orthorhombic Ag1 P1 Se1 [Pnma, #62] / r²SCAN / near-Fermi-level density of states (DOS, window half-width ≈ 0.4 eV) 0.118 states/eV per atom
trigonal Hf1 S4 Se6 Ti4 [P3m1, #156], uniaxial strain ε = -1.2% along [1$\bar{1}$00] / rVV10 / near-Fermi-level density of states (DOS, window half-width ≈ 0.4 eV) 0.379 states/eV per atom / strain energy E$_{s}$ 1.001 meV atom⁻¹ / tension-positive uniaxial stress -1.253 GPa
cubic Ge3 P4 [Fd$\bar{3}$m, #227] / PBEsol / near-Fermi-level density of states (DOS, window half-width ≈ 0.4 eV) 0.500 states/eV per atom
SrNiRuGe2 [F222] / rSCAN / near-Fermi-level density of states (DOS, window half-width ≈ 0.4 eV) 0.398 states/eV per atom